{"compound": "hexagonal palladium monotelluride", "method": "r²SCAN", "centre of the filled Pd d states [eV]": -3.26}